Simulation summary

With DFT-r2SCAN, we obtain for Ge on C's site in 3C-SiC [F-43m] (neutral) a d_Ge–Si (4 nearest Si) of 2.17 Å and a k<sub>stretch</sub>(Ge–Si) for the 4 nearest Si atoms of 17.1 eV/Å².